Computed values

[RPBE at r²SCAN's lattice] β-gallia, H_i–H_i complex, charge 0, Cs symmetry, local vibrational mode: the 2nd highest of 4, mainly a rattling of the whole H2 molecule (remark: the structure may be metastable in r2SCAN): harmonic wavenumber = 1148 cm-1
[rev-vdW-DF2] c-[C(CH2CH3)CH2CH2CH2CH] adsorbed on RuAl(100) with Al termination: shortest bond from adsorbate C to surface Al = 2.03 Å, longest C-C bond length within the adsorbate = 1.59 Å